First-principles data

compound	space group	system	functional	remark	result
diamond (carbon)	-	complex of a single vacancy and a N substitutional, charge 0, spin 1/2, about Cs symmetry, nucleus: C with 4 C at 1.53 to 1.55 Å, 2.42 Å from the atom with the most spin, mean of 2 alike, the lower in isotropic coupling's size of 2 such	HSE06 hybrid DFT	may be spin-contaminated	isotropic HFCC for ¹³C 33.0 MHz; b(¹³C) (where A∥ = a + 2b) 4.88 MHz; N↑ − N↓ in the atom's Voronoi cell 0.038 electrons; s-orbital spin population in the atom's PAW sphere 0.005 electrons; local p-channel spin population (PAW-sphere projection) 0.024 electrons
hydroxylated anatase TiO2(001) slab with 4.7 terminally bound OH per nm² of surface	-	Al atom (bonded to 3 Cl, and to O of the surface) of intact adsorbed AlCl3, adsorbed at a surface density of 0.78 × 10¹⁴ per cm²	PBEsol ΔSCF on r²SCAN+rVV10 geometries	its lab check passed, but had no case like this; the real surface's full reconstruction is left out; its calibration, in a metal, may not carry over	Al 2p3/2 binding energy (referenced to the vacuum level of the adsorbate-free surface, calibrated to one measured line) 79.98 eV
CO-substituted 1T-SnS2 single layer, CO on the S sublattice, free-standing	-	-	rev-vdW-DF2	-	stable charge state at midgap Fermi level 0.00 e
4H-carborundum	#186	substitutional Ru impurity at the Si site, 4H polytype, charge +1, spin 1/2, on the hexagonal site of Si, about C1 symmetry, nucleus: Si with 4 C at 1.87 to 1.92 Å, 3.1 Å from the atom with the most spin	PBEsol on HSE06 geometries	sensitive to the k-mesh; the isotropic part lacks core polarization	isotropic hyperfine interaction with the ²⁹Si nucleus -29.5 MHz; silicon-29 dipolar hyperfine coupling constant (A∥ − A_iso)/2 -3.63 MHz